{"compound": "ScInGaAlO6", "space_group": "#146", "method": "HSE06", "hole effective mass (harmonic mean over directions) [m₀]": 1.115, "alloy formation enthalpy from the R-3 parent compounds In2GaAlO6 and Sc2GaAlO6 [meV atom⁻¹]": 6.333}
{"compound": "Be2SnSiP4", "space_group": "I-4", "method": "r2SCAN", "hole effective mass (harmonic mean over directions) [m₀]": 0.271}
{"compound": "LiBa2Sr2B3N6", "space_group": "Fmmm", "method": "AK13", "hole effective mass (harmonic mean over directions) [m₀]": 0.931}
{"compound": "Sr2MgSb2", "space_group": "#36", "method": "SOGGA", "hole effective mass (harmonic mean over directions) [m₀]": 0.269}
{"compound": "KRb2Tl3I6", "space_group": "C2/m", "method": "PBEsol", "remark": "doubtful: it relaxed to a cell whose proportions differ from the given one's by over 8%", "hole effective mass (harmonic mean over directions) [m₀]": 1.188, "G_Hill [GPa]": 6.09, "isotropic Young's modulus in the Voigt–Reuss–Hill (VRH) scheme [GPa]": 16.00, "highest Γ-point phonon frequency of the simulation cell [cm-1]": 99.71, "alloy formation enthalpy from the R-3m parent compounds RbTlI2 and KTlI2 [meV atom⁻¹]": 0.819, "Poisson's ratio νH in the Hill approximation": 0.315}
{"compound": "CdSiSb2", "space_group": "I-42d", "method": "r2SCAN", "hole effective mass (harmonic mean over directions) [m₀]": 0.091}
{"compound": "Cs4Ga2H8ClF", "space_group": "#139", "method": "r2SCAN", "hole effective mass (harmonic mean over directions) [m₀]": 1.078, "alloy formation enthalpy from the P4/mmm parent compounds Cs2GaH4F and Cs2GaH4Cl [meV atom⁻¹]": -7.220}
{"compound": "Mo3S4Te2", "space_group": "#8", "method": "vdW-DF2", "hole effective mass (harmonic mean over directions) [m₀]": 1.072}
{"compound": "HRhS2", "space_group": "#31", "system": "two-dimensional structure, N = 3 layers", "method": "LDA", "remark": "doubtful", "hole effective mass (harmonic mean over directions) [m₀]": 0.952}
{"compound": "RbAu2PSe4", "space_group": "I222", "method": "r2SCAN", "hole effective mass (harmonic mean over directions) [m₀]": 0.630}
{"compound": "AgZnCdTlS4", "space_group": "#82", "method": "HSE06", "hole effective mass (harmonic mean over directions) [m₀]": 0.343, "alloy formation enthalpy from the I-42m parent compounds AgCd2TlS4 and AgZn2TlS4 [meV atom⁻¹]": -1.585}
{"compound": "ordered InSe0.25S0.75", "space_group": "#1", "method": "rev-vdW-DF2", "hole effective mass (harmonic mean over directions) [m₀]": 0.314, "alloy formation enthalpy from the C2/m parent compounds InSe and InS [meV atom⁻¹]": 4.397}
{"compound": "ordered Si0.75Ge0.25S", "space_group": "#8", "method": "r2SCAN+D3(BJ)", "remark": "doubtful: the gap is so narrow that the bands may be inverted", "hole effective mass (harmonic mean over directions) [m₀]": 0.229}
{"compound": "MgCu2SiS4", "space_group": "#121", "method": "MS1", "hole effective mass (harmonic mean over directions) [m₀]": 0.787}
{"compound": "MgCd3STe3", "space_group": "R3m", "method": "LDA", "hole effective mass (harmonic mean over directions) [m₀]": 0.168}
{"compound": "Pb6Se5Te", "space_group": "#164", "method": "MS0", "remark": "doubtful", "hole effective mass (harmonic mean over directions) [m₀]": 0.121}
{"compound": "Ra4TeSH4", "space_group": "#65", "method": "vdW-DF2", "remark": "doubtful", "hole effective mass (harmonic mean over directions) [m₀]": 2.561}
{"compound": "Ba6MoW3O18", "space_group": "#146", "method": "GAM", "hole effective mass (harmonic mean over directions) [m₀]": 5.421}
{"compound": "Cu2MnSiS4", "space_group": "#121", "method": "PBEsol", "hole effective mass (harmonic mean over directions) [m₀]": 0.741, "G_Hill [GPa]": 29.07, "isotropic Young's modulus in the Voigt–Reuss–Hill (VRH) scheme [GPa]": 78.58, "C11 [GPa]": 113.7, "C12 [GPa]": 82.50, "C13 [GPa]": 72.90}
{"compound": "InGa2Al2BAs6", "space_group": "#8", "method": "r2SCAN", "hole effective mass (harmonic mean over directions) [m₀]": 0.125, "alloy formation enthalpy from the Cm parent compounds Ga3Al2BAs6 and In3Al2BAs6 [meV atom⁻¹]": 4.654}
{"compound": "CdMg2HgS3Se", "space_group": "#38", "method": "MS2", "hole effective mass (harmonic mean over directions) [m₀]": 0.464, "alloy formation enthalpy from the Amm2 parent compounds CdHg3S3Se and CdMg3S3Se [meV atom⁻¹]": 6.988}
{"compound": "Li3PS4", "space_group": "#121", "method": "TASK", "hole effective mass (harmonic mean over directions) [m₀]": 1.510}
{"compound": "InGa3TeSe3", "space_group": "#8", "method": "r2SCAN+D3(BJ)", "hole effective mass (harmonic mean over directions) [m₀]": 0.293}
{"compound": "Li6Be3Si2Ge", "space_group": "#44", "method": "r2SCAN", "hole effective mass (harmonic mean over directions) [m₀]": 0.116, "G_Hill [GPa]": 62.42, "isotropic Young's modulus in the Voigt–Reuss–Hill (VRH) scheme [GPa]": 141.5, "highest Γ-point phonon frequency of the simulation cell [cm-1]": 509.5, "alloy formation enthalpy from the F-43m parent compounds Li2BeSi and Li2BeGe [meV atom⁻¹]": -0.057, "Poisson's ratio νH in the Hill approximation": 0.134}